near-interfacial V_O in a stack of nitrided SiO₂ on the polar basal planes of 4H-SiC, 0.6 Å into the amorphous SiO2 from interface 2, the C face, (000-1), of 4H-SiC against nitrided SiO2, at a site bonded to 1 C + 1 Si / r2SCAN meta-GGA (remark: one site in one model; shallow levels aren't counted) / charge state of lowest formation energy for EF from Ev to Ec of 4H-SiC: 0.00 e